We ran B2GP-PLYP-D3(BJ)//ωB97X-D3(BJ) on the gas-phase EI fragmentation pathway W(CO)2(PH3) + e⁻ → [W(CO)(PH3)]⁺ + CO + 2e⁻ (remark: not checked against measurements) and found that its thermochemical threshold energy at 0 K is 9.54 eV.
When CCHO* dissociation into HCO* and C* on Ru(0001) is calculated with harmonic transition-state theory on rev-vdW-DF2 (remark: this method missed its lab check on barriers), the log10 of the forward rate constant in s⁻¹ (200 °C) is 7.3, the log10 of the forward rate constant in s⁻¹ (300 °C) is 8.3, the log10 of the forward rate constant in s⁻¹ (400 °C) is 9.0 and the log10 of the backward rate constant in s⁻¹ (300 °C, per site at unit coverages) is 7.3.
When an O atom (bonded to 2 In and 2 Zn; 3.28 Å from the defect) at an O vacancy holding two H (charge +2; as one H on metal and a hydroxyl; the missing O was bonded to 4 In and 1 Zn; nearest metals Zn at 2.0 Å, In at 2.3 Å, In at 2.6 Å, In at 2.7 Å and In at 2.8 Å) in amorphous indium-zinc oxide (5:1 In:Zn) is calculated with DFT-r2SCAN (remark: not checked against measurements; a learned potential made the glass; without the cell's charged background, about 0.2 eV higher per unit of positive charge; with the core hole its sign may differ), the initial-state O 1s binding-energy shift (relative to its element's mean in the defect-free film) is 0.14 eV and the initial-state O 1s binding-energy shift (relative to the same atom without the defect) is 0.21 eV.
When HfO2 in the polar orthorhombic Pca2_1 phase ((001) film at +2% in-plane biaxial strain, single-domain switching, cross-plane oxygen motion through Pbcm) is calculated with DFT-PBEsol (remark: not checked against measurements), the switching barrier is 171.2 meV per formula unit and the spontaneous polarization (half the charge switched along c) is 70.3 μC/cm².
When the gas-phase dissociative electron attachment e⁻ + CF3OCF=CF2 → CF2OCFCF2 + F⁻ (parent molecule: perfluoro(methyl vinyl ether)) is calculated with r2SCAN-D4//ωB97X-D3(BJ) (remark: not checked against measurements), the thermochemical threshold energy at 0 K is 2.02 eV.
When Nb_W in free-standing monolayer 2H-WTe2 is calculated with r2SCAN+rVV10, the most stable charge with Fermi level in mid gap is -1 e.
We ran ωB97X-D3(BJ) on the gas-phase ligand exchange MoH2Cp2 + SiH2I2 → MoHCp2I + SiH3I and found that its activation entropy at 298 K and 1 bar (from separated reactants, singlet path) is -165.3 J/(mol K) and its zero-point contribution to the activation enthalpy (from separated reactants, singlet path) is 3.1 kJ/mol.
We ran transition-state theory on optB88-vdW//r2SCAN+rVV10 on H2 adsorbed on bare Cu(111) (0.88 nm² cell) (remark: not checked against measurements) and found that its log10 of the rate constant of molecular desorption in s⁻¹ (150 °C) is 11.8, its log10 of the rate constant of molecular desorption in s⁻¹ (250 °C) is 11.7, its log10 of the rate constant of molecular desorption in s⁻¹ (350 °C) is 11.6 and its log10 of the rate constant of molecular desorption in s⁻¹ (450 °C) is 11.6.
When the reaction Mo(CO)6 → Mo(CO)5* + CO at a full inhibitor layer of HCOOH (bound by HCOOH + OH* → CHO2* + H2O; 4.1 per nm²) on amorphous SiO2 with 4.1 OH per 100 Å² of surface (1.45 nm² surface unit cell, gas-phase pressure of 10 Pa) is calculated with transition-state theory on optB88-vdW//r2SCAN+rVV10 (remark: not checked against measurements; an unconfirmed saddle; one patch of a glass that a learned potential made; the separated products may be too high; the slab has a lower form; with estimated vibrations), the log10 of the net rate per site in s⁻¹, ignoring competing reactions (150 °C) is -9.0, the log10 of the net rate per site in s⁻¹, ignoring competing reactions (250 °C) is -7.2 and the log10 of the net rate per site in s⁻¹, ignoring competing reactions (350 °C) is -6.0.
We ran DFT-r2SCAN on near-interfacial V_O defect with one N atom added, a-Al2O3 on a-InGaZnO4 (1.6 Å from interface 2 on the amorphous InGaZnO4 side) (remark: one site in one model; shallow levels aren't counted; includes a wider rearrangement of the stack) and found that its stable charge with the Fermi level at the VBM of amorphous InGaZnO4 is 4 e and its stable charge with the Fermi level at the CBM of amorphous InGaZnO4 is -1 e.
We ran r2SCAN-D4/SMD//B3LYP-D4 with 12 explicit outer waters on the aqueous equilibrium [MoO3(H3SiO4)]⁻ + H4SiO4 ⇌ [MoO2(H3SiO4)2(OH)]⁻ (ligand, in any protonation state: silicate) (remark: not checked against measurements, and ωB97M-V/SMD's mean absolute error on binding constants is 1.8 log units) and found that its log10 of the equilibrium constant at 25 °C is -4.7.
When the (411) twin boundary in rutile SnO2 is calculated with DFT-PBEsol (remark: from thin grains and few k-points, so it can be tenths of an eV off; the two grains' band edges are offset, which narrows the gap; a lower structure may exist), the highest occupied level relative to the bulk valence band maximum is 0.38 eV and the lowest empty level relative to the bulk conduction band minimum is -0.03 eV.